1. tetragonal ordered PbZr0.5Ti0.5O3 (P4mm): GW (G₀W₀@PBE) calculated direct gap Eg,dir 3.567 eV
2. orthorhombic bismuth antimonate (Cmmm), +0.8% uniaxial strain along [010]: PBE calculated direct gap Eg,dir 1.857 eV